When ZnInGaSnAs2P2 (#113) is calculated with r2SCAN+rVV10, the volume is 23.8 Å³/atom.

We ran DFT-PBEsol on a (110) slab of Li3VO4 (#31) and found that its surface energy is 0.47 J/m2.

When Zr30In5Bi18O (P-31m) is calculated with DFT-r2SCAN, the bulk modulus is 100 GPa.

We ran DFT-r2SCAN on Ba3La2Sb3 (P63/mcm) and found that its shear modulus is 20 GPa and its Young's modulus is 51 GPa.